Computed values

- amorphous InGaZnO4 of low density (5.24 g/cm³), O atom (neighbours Ga at 1.85 Å (which has 4 O), Ga at 1.91 Å (5 O), Ga at 1.92 Å (4 O)), defect-free, quenched sample 2, 1 eV broadening, energy scale calibrated to ZnO's measured peak: LAK with a full core hole on r2SCAN geometries (remark: not checked against measurements; a learned potential made the glass) O K-edge absorption cross section at the 1st of 4 peaks 1.35 Mb, maximum cross-section σ_max of O K-edge absorption peak 2 of 4 1.01 Mb, O K-edge NEXAFS cross section at the 3rd of 4 maxima 0.51 Mb, oxygen K-edge X-ray absorption cross section at peak 4 of 4 0.35 Mb